Simulation summary

## orthorhombic Nb1 Rh1 [Pmma, #51], silver at the rhodium position (site 1 of 2), 1 of 12 replaced
hybrid DFT (HSE06) results
substitution energy: 2.14 eV